Calculated properties

crystal; system; functional; remark; infrared intensity (per cell, field normal to the surface) [km/mol]
hydroxylated α-cristobalite SiO2(101) (single silanols, 4.9 OH/nm²); band of the umbrella of CH3 bonded to N (4 modes per cell) at the reacting site after the step O-SiMe3* + ZrCp(NMe2)3 → O-Zr(C5H5)(NMe2)2* + SiMe3(NMe2) (earlier: SiMe3(NMe2) binds at O-H and loses NMe2 as HNMe2), A_cell = 1.6 nm²; r2SCAN+rVV10; "not checked against measurements; the product may have lower forms"; 0.5